Task: estimate the DFT-r2SCAN result for a Ga atom (bonded to 4 O; 3.62 Å from the defect) at an O vacancy holding one H (charge +1; as H on metal; the missing O was bonded to 4 Ga; nearest metals Ga at 1.9 Å, Ga at 2.2 Å, Ga at 2.3 Å, Ga at 2.5 Å and Ga at 3.3 Å) in amorphous indium-gallium oxide (1:5 In:Ga) (remark: such values missed their lab check; a learned potential made the glass).
Answer: ⁷¹Ga C_Q 18.3 MHz and quadrupole asymmetry parameter η 0.39

Q: What does DFT-r2SCAN give for a Ga atom (bonded to 4 O; 3.56 Å from the defect) at interstitial H (charge -1; as a hydroxyl; nearest metals Ga at 2.4 Å, Ga at 2.6 Å, Ga at 2.7 Å, Zn at 3.0 Å and Ga at 3.2 Å) in amorphous gallium-zinc oxide (5:1 Ga:Zn) (remark: such values missed their lab check; a learned potential made the glass; metals trap two of the electrons; the sign means little, as η is near 1)?
A: The ⁷¹Ga C_Q is -7.2 MHz and the quadrupole asymmetry parameter η is 0.91.

Task: estimate the DFT-r2SCAN result for a Ga atom (bonded to 5 O; 1.99 Å from the defect) at an O vacancy with one H 3.9 Å away (charge -1; as H on metal; the missing O was bonded to 1 Ga and 3 Zn; the metals nearest to the vacant site are Ga at 1.6 Å, Zn at 1.6 Å, Ga at 2.0 Å, Ga at 3.2 Å and Ga at 3.3 Å) in amorphous phase of In-Ga-Zn-O with 1:3:2 cation stoichiometry (remark: such values missed their lab check; a learned potential made the glass; it may ionize in a larger cell; metals trap two of the electrons, and in HSE06 such forms are almost never as stable as charge +1).
Answer: ⁷¹Ga C_Q -15.5 MHz and quadrupole asymmetry parameter η 0.84

Q: What does HSE06 on r²SCAN geometries give for a Ga atom (bonded to 4 O; 3.18 Å from the defect) at an O vacancy (charge +2; the missing O was bonded to 1 In and 2 Ga; nearest metals Ga at 1.8 Å, In at 2.1 Å, Ga at 2.6 Å, Ga at 3.2 Å and In at 3.3 Å) in amorphous In-Ga oxide (In:Ga = 1:2) (remark: such values missed their lab check; a learned potential made the glass; includes a lasting rearrangement of the glass)?
A: The ⁷¹Ga C_Q is -7.8 MHz.